Simulation summary

According to r2SCAN+rVV10, the etch step (*O)2SiF2 + HF(g) + HF(g) → (*O)SiF3 + *OH + HF(g) (HF breaking the Si-O back bond, with a second HF as the proton's relay; once the site has reacted with 1 HF) on α-cristobalite SiO2(101) with 4.9 F per nm² (1.63 nm² cell) has a zero-point correction to the activation barrier (from the adsorbed state) of -0.06 eV, a zero-point correction to the transition-state energy (relative to the separated reactants) of 0.08 eV, a zero-point correction to the co-adsorption energy of both molecules before reaction of 0.14 eV and a zero-point correction to the reaction energy (from the separated reactants to the separated products) of 0.10 eV.
According to PBEsol + Boltzmann transport with a constant relaxation time, orthorhombic Y4C5 (Pbam, orthorhombic) (r2SCAN structure, axes c < a < b) (remark: the same calculation in r2SCAN missed its lab check on Hall coefficients for a constant mean free path) has an ordinary weak-field Hall coefficient at 295 K (negative if electron-like) (field along a) of -3.82 ×10⁻¹⁰ m³/C, an ordinary weak-field Hall coefficient at 295 K (negative if electron-like) (field along b) of -3.61 ×10⁻¹⁰ m³/C, an ordinary weak-field Hall coefficient at 295 K (negative if electron-like) (field along c) of 11.3 ×10⁻¹⁰ m³/C and an ordinary weak-field Hall coefficient at 295 K (negative if electron-like) (averaged over directions) of 1.28 ×10⁻¹⁰ m³/C.
According to HSE06 (relaxed in HSE06), interstitial oxygen in amorphous InGaZnO4 (at a site where it rests at charge 0 as a peroxide ion, with O bonded to In at 2.16 Å, In at 2.40 Å, and O bonded to Ga at 1.86 Å, In at 2.24 Å, Fermi level at the conduction band minimum, against ½O2) (remark: a learned potential made the glass; not checked against measurements, and a related check on crystals missed; one site in one model) has a formation energy (charge 0) of 1.04 eV, a formation energy (charge -1) of 0.00 eV and a formation energy (charge -2) of -1.58 eV.
At the ωB97M-V//ωB97X-D3(BJ) level, the gas-phase dissociation AlMe2(OMe)⁺ → AlMe(OMe)⁺ + CH3 (remark: not checked against measurements) shows a dissociation energy at 0 K of 0.82 eV.
At the PBEsol ΔSCF on r2SCAN+rVV10 geometries level, a surface Al atom (bonded to H and 3 O; 0.6 Å above the adsorbate-free surface's top heavy atom) beside reacted SiH3(NEt2) (split into C4H12NSi (on Al and O) and H (on Al)) on clean α-Al2O3(0001) surface (coverage 0.73 per nm²) (remark: its lab check passed, but had no case like this; its calibration, in a metal, may not carry over; other products may be lower) shows a core-level Al 2p3/2 binding energy (from the vacuum level of the adsorbate-free surface, calibrated to one measured line) of 78.09 eV.
According to optB88-vdW//r2SCAN+rVV10, the reaction N-H* + HfI4 → N-HfI3* + HI on a-Si3N4 surface bearing 4.3 NH2 groups and 4.3 NH groups per nm² (1.16 nm² cell) (remark: not checked against measurements; its edge-sharing tetrahedra may be unusually reactive; one patch of a glass that a learned potential made; other bonds change too; the adsorbed by-product has given its proton to another atom; the slab has a lower form) has a reaction energy (from the separated reactants to the adsorbed products) of -1.96 eV and a desorption energy of the gaseous product of 0.98 eV.
At the r2SCAN+rVV10 level, polar orthorhombic (Pca21) Hf0.5Zr0.5O2 with Ba on 6.25% of the cation sites and compensating vacancies on 3.12% of the O sites ((111) film at -2% biaxial strain, one quasi-random Hf15Zr15Ba2O62 cell, single domain, axis 1 the long one and 3 along the polarization as counted from fluorite) (remark: not checked against measurements) shows an elastic constant C44 of 90 GPa, an elastic constant C55 of 85 GPa and an elastic constant C66 of 108 GPa.
According to r2SCAN meta-GGA, interstitial F in zinc-blende GaAs (F-43m) (in the lowest form on its migration path) (remark: this method missed its lab check) has an isotropic principal value of the elastic dipole (positive if it expands the crystal) (charge -1, Fermi level at the valence band top) of 2.4 eV.
According to rev-vdW-DF2, the reaction O2* → 2 O* on Ru(0001) precovered with 1.3 dmbd per nm² (1.59 nm² cell, dmbd: 2,3-dimethylbutadiene) (remark: this method missed its lab check on clean surfaces' barriers; an adsorbed state may be short-lived) has an activation barrier from the adsorbed reactant of 0.03 eV.
According to PBE0-D3(BJ)/SMD//B3LYP-D4, the aqueous cleavage of the Sn-O bond of Sn(OH)3-OSn(OH)2CH3 (a cluster model of a tin-oxo resist) by H2O2 (keeping its O-O bond) (3 further explicit waters, etchant at 1 mol/L, a path on which the metal first binds the new group) (remark: this method missed its lab check; in ωB97M-V/SMD it lies below a neighboring minimum, so is no barrier from that side; includes the metal's uptake of water; the metal may hold too few waters; forms with a further bridge, which can be much lower, were left out) has a Gibbs energy of the third transition state relative to the separated reactants (Sn-O breaks, 25 °C) of 5.1 kJ/mol.
According to LAK on r2SCAN geometries, an O atom (bonded to 1 In and 2 Zn at 1.85 to 2.15 Å) in amorphous In-Ga-Zn oxide (In:Ga:Zn = 2:1:3) (defect-free, quenched sample 1) (remark: such values missed their lab check; a learned potential made the glass) has a quadrupole coupling C_Q of ¹⁷O of -3.09 MHz.
According to r2SCAN meta-GGA, Na on Si's site in TaSi2 (P6222) (remark: not checked against measurements) has a solution energy (against bulk Na and bulk Si) of 3.08 eV.